DFT results

Within LAK + defect scattering theory, Hf_Al in tetragonal Al3Hf [#139] (the 4d Al site, D022 structure) (remark: not checked against measurements) is found to have an isotropic average of the dilute-limit defect resistivity per at.% of 27.8 μΩ cm per at.%.
Interstitial Cl in Mo [Im-3m] was studied in PBEsol + defect scattering theory, where its residual resistivity per atomic percent in the dilute limit equals 11.4 μΩ cm per at.%.